DFT results

When PtSi (P4/nmm) is calculated with HSE06 hybrid DFT (remark: without LO-TO splitting), the highest phonon wavenumber at q = 0 (without LO–TO splitting) is 405 1/cm.

When CaPdAl6 (P4/mmm) is calculated with r2SCAN meta-GGA (remark: without LO-TO splitting), the highest phonon wavenumber at q = 0 (without LO–TO splitting) is 402 1/cm.

We ran r2SCAN+D4 on MgCd2ZnSe4 (R3m) (remark: without LO-TO splitting) and found that its highest phonon wavenumber at q = 0 (without LO–TO splitting) is 309 1/cm.

We ran DFT (PBEsol) on MgZn2In2Se6 (P1) (remark: without LO-TO splitting) and found that its highest phonon wavenumber at q = 0 (without LO–TO splitting) is 311 1/cm.